RPBE predicts that H diffusion along the coincidence interface of Mo(110) with bcc Ta(110) (matched at 9:8 surface cells, rotated by 19.5°, Ta strained by 1.1% and 1.1%) (remark: the same calculation in r2SCAN missed its lab check; an idealized interface; the defect probably lies lower away from the interface; an atom of the conductor has entered the other material) has an interstitial H migration energy along [1̄11] of 0.29 eV and an interstitial H migration energy along [11̄2] of 0.29 eV.